First-principles data

HSE06 hybrid DFT run on LaMoSbO₆ [P4̄2₁m] finished: calculated band gap = 4.06 eV